Computed values

Compound, Space group, Case, Method, Result
WSiC2, Pmc21, -, MS2, N(E) within ~0.2 eV of E_F 0.294 states/eV per atom
L10 VPt, -, -, r2SCAN+SOC, N(E) within ~0.2 eV of E_F 0.623 states/eV per atom; average electron speed at the Fermi level 4.882 10⁵ m/s; orientationally averaged unscreened plasma frequency 5.599 eV; basal-plane Drude plasma energy ħω_p 5.741 eV; c-axis Drude plasma frequency 5.303 eV; (ρλ)_avg over directions 8.756 10⁻¹⁶ Ω m²
Sn2Si3C4Ge, "P3m1, No. 156", [11-20] axis strained uniaxially by +0.5%, LAK, N(E) within ~0.2 eV of E_F 0.082 states/eV per atom
Mo2InSn3, Fmm2, -, r2SCAN meta-GGA, N(E) within ~0.2 eV of E_F 0.580 states/eV per atom
Fe6ZnGe, "P4/mmm, No. 123", -, LDA (VWN), N(E) within ~0.2 eV of E_F 0.603 states/eV per atom; spin polarization near E_F -10.99 %; maximum atom-resolved spin moment 2.394 Bohr magnetons
ErCu4Zn, F-43m, -, DFT-LDA, N(E) within ~0.2 eV of E_F 3.108 states/eV per atom; spin polarization near E_F -84.26 %; maximum atom-resolved spin moment 2.499 Bohr magnetons
BaIrRhC2, I-4m2, on the lattice of BaIrRhB2, LDA (VWN), N(E) within ~0.2 eV of E_F 0.345 states/eV per atom
Co7Cu, "Fm-3m, No. 225", -, HSE06 hybrid DFT, N(E) within ~0.2 eV of E_F 0.310 states/eV per atom; spin polarization near E_F -25.28 %; maximum atom-resolved spin moment 2.155 Bohr magnetons